Computed values

We ran r²SCAN on InAg₂AuLa₄ (#166) and found that its density of states within about 0.2 eV of the Fermi level is 0.816 states/eV per atom. When BaHgZn2 (R3m) is calculated with HISS, the density of states within about 0.2 eV of the Fermi level is 0.568 states/eV per atom and the mean Fermi velocity is 5.094 10⁵ m/s. We ran r2SCAN-L on Al₃PdIr₂Zr₃ (#189) (in the Zr₃Co₂PdAl₃ lattice) and found that its density of states within about 0.2 eV of the Fermi level is 0.393 states/eV per atom. We ran WC on epsilon-Cu3Sn (Pmmn) (-1.2% uniaxial strain along [010]) and found that its density of states within about 0.2 eV of the Fermi level is 0.267 states/eV per atom. When RuCr₃ (#223) (in the Cr₃Co lattice) is calculated with DFT-LDA, the density of states within about 0.2 eV of the Fermi level is 1.236 states/eV per atom and the largest spin moment on one atom is 0.000 μB. We ran HSE on Ga₂PtLa (#65) ((010) plane strained biaxially by -4.5%) and found that its density of states within about 0.2 eV of the Fermi level is 0.366 states/eV per atom. When Ru₂CeSb₂ (#139) is calculated with r²SCAN, the density of states within about 0.2 eV of the Fermi level is 1.274 states/eV per atom, the spin polarisation near the Fermi level is 66.25 % and the largest spin moment on one atom is 1.019 μB. We ran SCAN+rVV10 on Ir₅Ni (#65) ((001) plane strained biaxially by +2%) and found that its density of states within about 0.2 eV of the Fermi level is 1.196 states/eV per atom. When hcp Ru (#194) is calculated with HSE, the density of states within about 0.2 eV of the Fermi level is 0.577 states/eV per atom and the energy relative to the fcc structure is -160.4 meV/atom. When SnWS₂Se₂ (#164) is calculated with r2SCAN+rVV10, the density of states within about 0.2 eV of the Fermi level is 0.233 states/eV per atom. We ran WC on InGeP (#186) ((112̄0) plane strained biaxially by -4.5%, remaining dimensions unchanged) and found that its density of states within about 0.2 eV of the Fermi level is 0.409 states/eV per atom. When Pt₆MnTa (#123) is calculated with r²SCAN, the density of states within about 0.2 eV of the Fermi level is 0.465 states/eV per atom, the spin polarisation near the Fermi level is 4.49 %, the largest spin moment on one atom is 4.329 μB and the orbital moment of the most magnetic element is 0.019 μB.